1. Gd₃Zn₁₁ intermetallic in Immm, (012)-oriented surface: r²SCAN vacuum work function 3.80 eV